We ran GGA-PBEsol on Tl knocked out of InAs at −2% strain and found that its ΔV_rel of the defect pair is -19.1 Å^3.
When knock-on displacement of Al in InSb at a strain of −2% is calculated with GGA-PBEsol, the ΔV_rel of the defect pair is -22.7 Å^3.